Task: estimate the r²SCAN on r²SCAN+rVV10 geometries result for a surface Co atom (bonded to 9 Co, and to S of the adsorbate; level with the adsorbate-free surface's top heavy atom) beside reacted MeSO3H (split into CH3O2S (on Co) and OH (on Co)) on bare Co(0001) (coverage 1.19 per nm²) (remark: other products may be lower).
Answer: atoms-in-molecules (AIM) charge on Co in the ground state -0.02 e, final-state Bader charge of Co, including the core-hole charge -0.10 e, Co atomic spin moment (ground state) 1.50 Bohr magnetons and Co atomic spin moment (core-hole state) 0.40 Bohr magnetons